| compound | symmetry | theory | incompressibility [GPa] |
|---|---|---|---|
| Cd<sub>3</sub>Hg<sub>3</sub>S<sub>3</sub>Se<sub>2</sub>Te | #8 | Stillinger-Weber (force field) | 57 |